compound	symmetry	functional	V orbital magnetic moment (spin quantization axis along [1 1̄ 0]) [Bohr magnetons]
PdVTi	No. 129	r2SCAN with spin–orbit coupling	-0.011